crystal; system; functional; remark; reactant complex energy with respect to the isolated molecule and the empty glass [eV]
non-crystalline SiCN hydrogenated to 39 at.% H (cell formula Si36N22C28H54); reaction Si-CH3 + NH3 → Si-NH2 + CH4 of one molecule with one Si-CH3 bond, for one representative 1.87 Å Si–C bond, attacked Si coordinated by 2 N and 2 C, leaving C by 3 H and 1 Si, at 107°, 111° and 115° to the breaking bond; r2SCAN+rVV10; "not checked against measurements; the glass is a bond-switching model; other bonds change too"; 0.88